Crystal  Symmetry  System  Method  Remark  Result
CoSi2  Fm-3m  interstitial Sn  RPBE on r²SCAN geometries  not checked against measurements; it pushes an atom of Si off its site  heat of solution of Sn from bulk tin 3.01 eV
dissociative electron capture by Te(SiH3) in the gas phase to form Te⁻ and SiH3  -  -  B2GP-PLYP-D3(BJ)//ωB97X-D3(BJ)  not checked against measurements  thermochemical threshold at 0 K 0.80 eV